Calculations on a Ge-vacancy complex (Vac_Si–Ge_Si) in diamond cubic silicon (charge +1, spin 1/2, about Cs symmetry, nucleus: Si with 4 Si at 2.35 to 2.36 Å, 3.84 Å from the atom with the most spin) with HSE06 (remark: sensitive to the k-mesh; the isotropic part lacks core polarization) yield a Si-29 contact hyperfine constant of -27.5 MHz and an anisotropic ²⁹Si hyperfine constant b (A∥ = a + 2b) of -4.82 MHz.
Calculations on a Si vacancy defect paired with N incorporated on the C sublattice (Vac_Si–N_C) in 3C-silicon carbide [F-43m, No. 216] (3C polytype, charge 0, spin 3/2, about C3v symmetry, nucleus: Si with 4 C at 1.88 to 1.89 Å, 4.61 Å from the atom with the most spin, mean of 6 alike) with PBEsol on HSE06 geometries (remark: a state with opposed spins is lower; not HSE06's ground state; the isotropic part lacks core polarization) yield a Si-29 contact hyperfine constant of -2.05 MHz and an anisotropic ²⁹Si hyperfine constant b (A∥ = a + 2b) of -0.44 MHz.
With DD-PBE0 on HSE06 geometries, we obtain for C in an interstitial position (C_i) in zinc-blende Si0.5Ge0.5 (an ordered alloy, charge -1, spin 1/2, about Cs symmetry, nucleus: Si with 4 Ge at 2.40 to 2.49 Å, 5.86 Å from the atom with the most spin) (remark: the isotropic part lacks core polarization) a Si-29 contact hyperfine constant of -73.0 MHz and an anisotropic ²⁹Si hyperfine constant b (A∥ = a + 2b) of -4.63 MHz.
With r²SCAN on HSE06 geometries, we obtain for a N self-interstitial (N_i) in beta-silicon nitride (charge -2, spin 1/2, about C1 symmetry, nucleus: Si with 4 N at 1.70 to 1.76 Å, 2.89 Å from the atom with the most spin) (remark: this charge is never the stable one; the isotropic part lacks core polarization) a Si-29 contact hyperfine constant of 6.85 MHz and an anisotropic ²⁹Si hyperfine constant b (A∥ = a + 2b) of -0.55 MHz.
Calculations on an O vacancy defect paired with C incorporated on the N sublattice (Vac_O–C_N) in disilicon dinitride oxide (Si2N2O) [Cmc21, No. 36] (charge 0, spin 1/2, about C1 symmetry, nucleus: Si with 1 O at 1.63 Å, 2 N at 1.72 to 1.73 Å and 1 C at 1.81 Å, 1.81 Å from the atom with the most spin) with PBEsol on HSE06 geometries (remark: the isotropic part lacks core polarization) yield a Si-29 contact hyperfine constant of 28.8 MHz and an anisotropic ²⁹Si hyperfine constant b (A∥ = a + 2b) of -1.11 MHz.
With PBEsol on HSE06 geometries, we obtain for C incorporated on the O sublattice (C_O) in α-quartz silica (charge +1, spin 1/2, about C1 symmetry, nucleus: Si with 4 O at 1.59 to 1.67 Å, 2.84 Å from the atom with the most spin) (remark: this charge is never the stable one; the isotropic part lacks core polarization) a Si-29 contact hyperfine constant of 3.37 MHz and an anisotropic ²⁹Si hyperfine constant b (A∥ = a + 2b) of 0.83 MHz.